DFT results

Task: estimate the r2SCAN meta-GGA result for NiSi in Pnma (MnP-type structure, axes b < a < c, in shear on (010) along [001], other stresses relaxed).
Answer: strain energy (at 1.4% shear strain) 0.9 meV/atom, strain energy (at 3.5% shear strain) 5.4 meV/atom, strain energy (at 7% shear strain) 21.3 meV/atom, strain energy (at 8.8% shear strain) 32.3 meV/atom, strain energy (at 10.5% shear strain) 44.2 meV/atom and strain energy (at 11.2% shear strain) 49.2 meV/atom

Q: What does HSE06 hybrid DFT give for a substitutional Al impurity in diamond (C) (charge-state-specific ground-state geometry)?
A: The change in formation energy at a hydrostatic volume change of -1.5% (charge +1, Fermi level at the valence band top) is 447 meV, the change in formation energy at a hydrostatic volume change of +1.5% (charge +1, Fermi level at the valence band top) is -438 meV and the change in formation energy at +1% strain under uniaxial stress along [110] in the most favourable orientation (charge +1, Fermi level at the valence band top) is -246 meV.